Computed values

formula  space group  functional  result
orthorhombic ZnCu₁₄Ge  Amm2, No. 38  DFT (r2SCAN)  mean Bader charge on copper atoms -0.01 e; mean Bader charge on zinc atoms 0.24 e; mean Bader charge on germanium atoms -0.11 e
trigonal Pd₃YAs₂  P3̄m1, No. 164  DFT (r2SCAN)  mean Bader charge on yttrium atoms 1.79 e; mean Bader charge on palladium atoms -0.26 e; mean Bader charge on arsenic atoms -0.51 e
Ba8Se3S4  C2/m  r²SCAN+rVV10  mean Bader charge on barium atoms 1.36 e; mean Bader charge on selenium atoms -1.48 e; mean Bader charge on sulfur atoms -1.50 e
orthorhombic Cu₂RuMg₈  Immm, No. 71  DFT (r2SCAN)  mean Bader charge on magnesium atoms 1.41 e; mean Bader charge on ruthenium atoms -5.22 e; mean Bader charge on copper atoms -3.05 e